Computed values

formula  space group  case  method  remark  substitution energy [eV]
A15 PdV3  -  Ru dopant on a Pd site, site fraction 1/8  DFT-PBEsol  -  -0.63
FeHf3N  Cmcm  Ga dopant on a Fe site, site fraction 1/6  PET-OMat-S (machine-learned potential)  -  -0.58
BLaNPt  P4/nmm  Y dopant on a La site, site fraction 1/8  DFT-HSE06  -  -0.11
Heusler TiPd2Al  Fm-3m  Hf substituting for Ti, 1 in 8  BEEF-vdW  -  -0.24
AlRh6V  P4/mmm  Ni dopant on a Rh site (site 2 of 2), site fraction 1/24  DFT-r2SCAN  -  0.24
Bi2IInS4  C2/m  As dopant on a S site (next to 1 Bi and 2 In), site fraction 1/24  r2SCAN+rVV10  doubtful: it includes the strain energy of another functional's geometry  2.25
KRhTe2  P-3m1  Ir dopant on a Rh site, site fraction 1/9  DFT-HSE06  -  0.51
InTi2  I4/mmm  Zr dopant on a Ti site, site fraction 1/18  AM05  doubtful: it includes the strain energy of another functional's geometry  0.16
Sc4Co3Ga  P4/mmm  Zn substituting for Ga, 1 in 4  DFT-r2SCAN  doubtful  0.59
AlAu4Sn3Sr2  P-4m2  Eu dopant on a Sr site, site fraction 1/6  mBEEF  doubtful: it includes the strain energy of another functional's geometry  -0.03
Se4V5  I4/m  Pb dopant on a vanadium site (7-fold site), site fraction 1/15  DFT-r2SCAN  -  2.92
Pd9Sn2Bi  P4/mmm  Zn substituting for Sn, 1 in 4  BEEF-vdW  -  0.44
Pb3Sn2HgTe6  Pm  P substituting for Te (next to 5 Pb and 1 Sn), 1 in 12  DFT-HSE06  doubtful: it includes the strain energy of another functional's geometry  1.41
NbO6Pb2Zr  R3m  Au dopant on a Pb site (site 1 of 2), site fraction 1/8  DFT-PBEsol  doubtful  -0.04
CdHg2STe2  Cm  Zn substituting for Cd, 1 in 6  WC  doubtful: it includes the strain energy of another functional's geometry  -0.03
B2 AlIr  Pm-3m  Pb dopant on an Ir site, site fraction 1/16  DFT (LDA)  doubtful: it includes the strain energy of another functional's geometry  5.65